crystal; space group; system; theory; bulk modulus [GPa]; experiment
AuPd; P4/mmm, #123; using the AuCu cell parameters; EAM (force field); 285; -
zirconium silicon selenide; P4/nmm, #129; using the ZrSiTe cell parameters; MACE-MPA-0+D3(BJ) (machine-learned potential); 40; ZrSiSe (tetragonal P4/nmm): bulk modulus = 80 GPa (298 K, Birch-Murnaghan fit, B0' = 16, high-pressure synchrotron XRD)
Ti2HfC3; I4/mmm, #139; -; MACE-MPA-0 (machine-learned potential); 244; -
vacancy-ordered double perovskite Cs2WCl6; Fm-3m; -; r2SCAN; 13; -
zincblende magnesium sulphide; -; -; LDA; 58; MgS (Fm-3m): bulk modulus = 78.9 GPa
In4As3P; P-43m; -; r2SCAN; 60; -
Ag9InGeBi; P3m1, #156; -; PET-OMAD-S (machine-learned potential); 90; -
Ce2TiO6; P-3m1; -; PBEsol; 202; -